{"compound": "amorphous Ga2O3", "system": "Ga atom (bonded to 4 O; 3.16 Å from the defect) at an O vacancy (charge 0; the missing O was bonded to 3 Ga; nearest metals Ga at 1.3 Å, Ga at 1.7 Å, Ga at 3.0 Å, Ga at 3.2 Å and Ga at 3.3 Å)", "method": "DFT-r2SCAN", "remark": "not checked against measurements; a learned potential made the glass; includes a lasting rearrangement of the glass; with the core hole its sign may differ", "initial-state Ga 1s binding energy relative to the average for gallium in the defect-free film [eV]": 0.26, "initial-state contribution to the Ga 1s binding energy shift, referenced to the same atom with no defect present [eV]": -0.01}
{"compound": "amorphous InGaZnO₄ with a low mass density of 5.53 g cm⁻³", "system": "Ga atom (bonded to 4 O; 3.09 Å from the defect) at interstitial H (charge -1; as H on metal; nearest metals Zn at 1.7 Å, In at 1.9 Å, Ga at 3.1 Å, Ga at 3.4 Å and Zn at 3.4 Å)", "method": "DFT-r2SCAN", "remark": "not checked against measurements; a learned potential made the glass; usually not the lowest form at this charge; without the cell's charged background, about 0.2 eV higher per unit of positive charge; with the core hole its sign may differ", "initial-state Ga 1s binding energy relative to the average for gallium in the defect-free film [eV]": -0.08, "initial-state contribution to the Ga 1s binding energy shift, referenced to the same atom with no defect present [eV]": 0.01}